{"formula": "Rb2YScSe4", "sg": "P2/m", "xc": "DFT (LDA)", "ΔHf [eV/atom]": -1.71}
{"formula": "Cd4SeSPo2", "sg": "I-4", "xc": "hybrid DFT (HSE06)", "computed smallest direct gap [eV]": 0.675}
{"formula": "CdZn3O4", "sg": "Amm2", "xc": "DFT-PBEsol", "remark": "doubtful: the gap is so narrow that the bands may be inverted", "directionally averaged hole effective mass (harmonic mean) [m_0]": 0.200}
{"formula": "LaCuS2", "sg": "Pmma", "xc": "DFT-PBEsol", "remark": "doubtful: the gap is so narrow that the bands may be crossed or inverted", "computed band gap [eV]": 0.13}